First-principles data

At the Tersoff (force field) level, GeSi3 (P-4m2) (+1% biaxial strain in the (100) plane) shows an energy difference ΔE with respect to the unstrained lattice of 2.460 meV/atom and a half-trace of the in-plane stress tensor (compression negative) of 1.881 GPa.

According to PET-OMat-S (machine-learned potential), GaAl2AsSb2 (Pm, no. 6) ([010]–[100] shear strain: +0.75%) has an energy difference ΔE with respect to the unstrained lattice of 0.216 meV/atom and a σ_shear of 0.312 GPa.

According to SevenNet-l3i5 (machine-learned potential), SnGeN2 (Ima2) (+1.5% biaxial strain in the (001) plane, other dimensions held) has an energy difference ΔE with respect to the unstrained lattice of 4.114 meV/atom and a half-trace of the in-plane stress tensor (compression negative) of 2.901 GPa.

According to GFN1-xTB (tight binding), ordered Bi2Se0.75S0.25 (P3m1, no. 156) (+0.8% [0001] uniaxial strain) (remark: doubtful: it relaxed to a cell whose proportions differ from the given one's by over 8%) has an energy difference ΔE with respect to the unstrained lattice of 0.122 meV/atom and a uniaxial stress (+ tensile, − compressive) of 0.218 GPa.